Computed values

## GaAl₂PAs₂ (I4̄m2), uniaxial [001] strain of +2%, laterally clamped
DFT-LDA results
calculated E_gap: 1.32 eV

## perovskite BiInO₃ (Pna2₁)
r2SCAN0 results
calculated E_gap: 5.26 eV